Computed values

MgVAs2O7 (P21/c) by r²SCAN+U → mean Bader basin volume V_Bader of Mg 5.1 Å^3, mean Bader basin volume V_Bader of V 8.0 Å^3, mean Bader basin volume V_Bader of As 11.2 Å^3, mean Bader basin volume V_Bader of O 15.0 Å^3
Al2Cu2Sc (I4/mmm, tetragonal) by DFT (r2SCAN) → mean Bader basin volume V_Bader of Sc 12.3 Å^3, mean Bader basin volume V_Bader of Cu 23.0 Å^3, mean Bader basin volume V_Bader of Al 10.6 Å^3
AlMo8V2 (C2/m, monoclinic) by DFT (r2SCAN) → mean Bader basin volume V_Bader of V 10.8 Å^3, mean Bader basin volume V_Bader of Mo 16.8 Å^3, mean Bader basin volume V_Bader of Al 9.7 Å^3
Al3AuBa2Ga4 (P-4m2, tetragonal) by DFT (r2SCAN) → mean Bader basin volume V_Bader of Ba 26.0 Å^3, mean Bader basin volume V_Bader of Au 27.1 Å^3, mean Bader basin volume V_Bader of Ga 24.9 Å^3, mean Bader basin volume V_Bader of Al 16.0 Å^3
In3Pd12W (P4/mmm, tetragonal) by DFT (r2SCAN) → mean Bader basin volume V_Bader of W 13.9 Å^3, mean Bader basin volume V_Bader of Pd 16.1 Å^3, mean Bader basin volume V_Bader of In 14.8 Å^3
YMg2Sn2 (P4/mmm) by DFT (r2SCAN) → mean Bader basin volume V_Bader of Y 19.5 Å^3, mean Bader basin volume V_Bader of Mg 9.0 Å^3, mean Bader basin volume V_Bader of Sn 44.3 Å^3
CoY3Zn2 (Pnma, orthorhombic) by DFT (r2SCAN) → mean Bader basin volume V_Bader of Y 17.9 Å^3, mean Bader basin volume V_Bader of Co 26.1 Å^3, mean Bader basin volume V_Bader of Zn 25.9 Å^3
CeMg (P4/mmm) by DFT (r2SCAN) → mean Bader basin volume V_Bader of Ce 32.1 Å^3, mean Bader basin volume V_Bader of Mg 27.9 Å^3
Rb2HgNiF6 (Fm-3m) by r²SCAN+U → mean Bader basin volume V_Bader of Rb 24.0 Å^3, mean Bader basin volume V_Bader of Hg 17.2 Å^3, mean Bader basin volume V_Bader of Ni 8.6 Å^3, mean Bader basin volume V_Bader of F 14.1 Å^3
CrF2FeO2 (Pmm2, orthorhombic) by r²SCAN+U+rVV10 → mean Bader basin volume V_Bader of Fe 7.6 Å^3, mean Bader basin volume V_Bader of Cr 7.8 Å^3, mean Bader basin volume V_Bader of O 11.8 Å^3, mean Bader basin volume V_Bader of F 13.2 Å^3
LaScZn4 (P6/mmm, hexagonal) by DFT (r2SCAN) → mean Bader basin volume V_Bader of La 25.0 Å^3, mean Bader basin volume V_Bader of Sc 11.7 Å^3, mean Bader basin volume V_Bader of Zn 21.0 Å^3
CdSb (Pbca, orthorhombic) by r²SCAN+rVV10 → mean Bader basin volume V_Bader of Cd 23.9 Å^3, mean Bader basin volume V_Bader of Sb 33.7 Å^3
Ag2BaF6Pd (C2/m, monoclinic) by DFT (r2SCAN) → mean Bader basin volume V_Bader of Ag 18.7 Å^3, mean Bader basin volume V_Bader of Ba 23.7 Å^3, mean Bader basin volume V_Bader of Pd 18.7 Å^3, mean Bader basin volume V_Bader of F 13.4 Å^3
BaPaS3 (Pnma, orthorhombic) by r²SCAN+rVV10 → mean Bader basin volume V_Bader of Ba 27.6 Å^3, mean Bader basin volume V_Bader of Pa 20.1 Å^3, mean Bader basin volume V_Bader of S 31.9 Å^3
FeInZr2 (P4/mmm, tetragonal) by DFT (r2SCAN) → mean Bader basin volume V_Bader of Zr 16.6 Å^3, mean Bader basin volume V_Bader of Fe 18.9 Å^3, mean Bader basin volume V_Bader of In 26.2 Å^3
Al4Cu2Sc5 (Pbam, orthorhombic) by DFT (r2SCAN) → mean Bader basin volume V_Bader of Sc 12.1 Å^3, mean Bader basin volume V_Bader of Cu 22.0 Å^3, mean Bader basin volume V_Bader of Al 23.9 Å^3